At the DD-RSH-CAM level, substitutional Nb on the Ta site in B-tantala (space group C2/c) (remark: less sure for a partly filled d or f shell) shows a (1-/0) acceptor level above the valence band of 4.86 eV, a (1-/0) acceptor level below the conduction band of 0.80 eV, a (2-/1-) double acceptor level above the valence band of 5.30 eV and a (2-/1-) double acceptor level below the conduction band of 0.35 eV. According to scalar-relativistic ωB97M-V, the isolated neutral K–Rh diatomic system (lowest-lying state found, classical elastic scattering, repulsive part of the interaction, vs. relative kinetic energy) (remark: not checked against measurements) has a diffusion cross section at 100 eV of 3.82 Å², a diffusion cross section at 300 eV of 2.40 Å², a diffusion cross section at 1000 eV of 1.31 Å² and a diffusion cross section at 3000 eV of 0.647 Å².